Calculated properties

compound & space group & system & theory & electronic DOS in a window of about ±0.4 eV centered on the Fermi energy [states/eV per atom] \\
\hline
Sr$_{4}$Mg$_{3}$Al & P4/mmm & $\mathrm{v_{Sr}}$ (q = 0) (8-fold site), 32-atom cell & PBEsol & 0.817 \\